Calculated properties

Crystal	Symmetry	System	Method	Remark	Axial hyperfine parameter b of ⁹¹Zr (defined by A∥ = a + 2b) [MHz]
ordered Hf0.5Zr0.5O2	Pc	Ga_Hf–H_i complex, polar orthorhombic phase, Hf and Zr in alternate (001) planes, charge -1, spin 1/2, about C1 symmetry, nucleus: Zr with 7 O at 2.03 to 2.28 Å, 3.28 Å from the atom with the most spin	r²SCAN on HSE06 geometries	this charge is never the stable one; the isotropic part lacks core polarization; in a test radical the isotropic part was over 25% off the all-electron value	-0.48
monoclinic zirconium dioxide	-	F_O–Y_Zr complex, charge +1, spin 1/2, on the O site with 3 Zr at a mean 2.09 Å, about C1 symmetry, nucleus: Zr with 7 O at 2.07 to 2.19 Å, 2.16 Å from the atom with the most spin	r²SCAN on HSE06 geometries	the isotropic part lacks core polarization; in a test radical the isotropic part was over 25% off the all-electron value	-0.68